We ran r²SCAN on Sr3CdPtO6 (space group R-3c) and found that its average phonon frequency of the Sr atoms is 143 1/cm, its average phonon frequency of the Cd atoms is 135 1/cm, its average phonon frequency of the Pt atoms is 197 1/cm and its average phonon frequency of the O atoms is 389 1/cm.
When ordered Mg0.4Hg0.2Zn0.4Se (space group I-4m2) is calculated with r²SCAN + SOC, the equilibrium electron-hole pair density of the undoped crystal at 900 K is 7.8e+15 per cm³.
We ran r²SCAN on BaGa2O4 (space group Cmc21) (remark: signs depend on the cell's orientation) and found that its linear electrooptic coefficient r42 (ionic term) is 1.20 pm/V, its linear electrooptic coefficient r23 (ionic term) is 1.16 pm/V, its linear electrooptic coefficient r33 (ionic term) is -0.93 pm/V, its linear electrooptic coefficient r13 (ionic term) is 0.41 pm/V and its linear electrooptic coefficient r51 (ionic term) is 0.38 pm/V.
When Ba2MgO3 (space group C2/c) is calculated with r²SCAN, the theoretical energy band gap is 4.1 eV.